Computed values

Within r²SCAN+rVV10, CdS (R3m) is found to have a calculated minimum direct band gap of 1.56 eV. As measured, CdS (P63mc) has a band gap of 2.4 eV (bulk).
LiTlAgBr3 (P2_1/m) was studied in HSE06, where its calculated minimum direct band gap equals 3.29 eV, its calculated energy gap including spin-orbit interaction equals 3.09 eV and its calculated direct gap Eg,dir with spin-orbit coupling included equals 3.22 eV.
Within HSE06, K4N2Br3 (C2/c) is found to have a calculated minimum direct band gap of 2.00 eV.
SrAg2(CO3)2 (P-3) was studied in HSE06, where its calculated minimum direct band gap equals 4.80 eV and its calculated energy gap including spin-orbit interaction equals 3.99 eV.